Simulation summary

According to r2SCAN meta-GGA, In3GaN2As2 [Cm] (+0.5% biaxial strain in the (010) plane) (remark: without LO-TO splitting) has a highest phonon wavenumber at q = 0 (without LO–TO splitting) of 530 cm-1.
At the r2SCAN meta-GGA level, ilmenite cadmium metastannate ([112̄0] axis strained uniaxially by -1.5%) (remark: without LO-TO splitting) shows a highest phonon wavenumber at q = 0 (without LO–TO splitting) of 627 cm-1.
According to PET-MAD-S 1.6 (machine-learned potential), Ag₃KSe₂ [P3̄m1, trigonal] (remark: without LO-TO splitting) has a highest phonon wavenumber at q = 0 (without LO–TO splitting) of 255 cm-1.
At the r2SCAN meta-GGA level, As₃BaW [C2/m, monoclinic] (remark: without LO-TO splitting) shows a highest phonon wavenumber at q = 0 (without LO–TO splitting) of 284 cm-1.
According to GFN1-xTB (tight binding), Al₅As₄Sb [I4̄, tetragonal] (remark: without LO-TO splitting) has a highest phonon wavenumber at q = 0 (without LO–TO splitting) of 354 cm-1.
According to DFT (PBEsol), Al₄GaPSb₄ [R3m, rhombohedral] (biaxial ε∥ = +2%, (0001) plane) (remark: without LO-TO splitting) has a highest phonon wavenumber at q = 0 (without LO–TO splitting) of 409 cm-1.
According to SevenNet-0 (machine-learned potential), Cd₂O₅Zn₃ [R3m, rhombohedral] (remark: without LO-TO splitting) has a highest phonon wavenumber at q = 0 (without LO–TO splitting) of 542 cm-1.
At the r2SCAN meta-GGA level, C₄Si₃Ti [Pmm2, orthorhombic] (remark: without LO-TO splitting) shows a highest phonon wavenumber at q = 0 (without LO–TO splitting) of 844 cm-1.